{"formula": "Q³ α-cristobalite SiO2(101) surface (4.9 SiOH nm⁻²)", "case": "band of the symmetric C-H stretch of CH3 bonded to Mo (one mode per cell) at the reacting site after the step O-MoCl4* + AlMe3 → O-MoMeCl3* + AlMe2Cl (earlier: MoCl5 binds at O-H and loses Cl as HCl), 1.6 nm² cell", "xc": "DFT-PBEsol", "remark": "the product may have lower forms", "average length of the bonds undergoing the stretching vibration [Å]": 1.108}
{"formula": "clean (-111) surface of HfO2 in the monoclinic phase", "case": "band of the antisymmetric C-H stretch of CH3 bonded to Si (3 modes per cell) at the reacting site after the step SiMe2(NMe2)2 → SiMe2(NMe2)* + NMe2*, 1.3 nm² cell", "xc": "rev-vdW-DF2", "remark": "the product may have lower forms", "average length of the bonds undergoing the stretching vibration [Å]": 1.102}
{"formula": "β-Si3N4(0001) surface terminated with 6.0 NH2 and 6.0 NH per nm²", "case": "band of the antisymmetric N-H stretch of hydrogen-bonded NH2 bonded to Si (mixed with the antisymmetric N-H stretch of weakly hydrogen-bonded NH2 bonded to Si; one mode per cell) at the reacting site after the step Ru(dmbd)(CO)3 → Ru(dmbd)(CO)2* + CO (dmbd = 2,3-dimethylbutadiene), 1.5 nm² cell", "xc": "DFT-PBEsol", "remark": "the product may have lower forms", "average length of the bonds undergoing the stretching vibration [Å]": 1.021}
{"formula": "H–Si(100)(2×1) with one Si–H bond per dimer atom", "case": "band of the symmetric Ru-C stretch of CH bonded to two C and Ru (mixed with the motion of the slab's own bonds; one mode per cell) at the reacting site after the step Si-H* + Ru(EtCp)(dmpd) → Si-Ru(EtCp)* + Hdmpd (dmpd = 2,4-dimethylpentadienyl), 1.2 nm² cell", "xc": "rev-vdW-DF2", "remark": "the product may have lower forms", "average length of the bonds undergoing the stretching vibration [Å]": 2.145}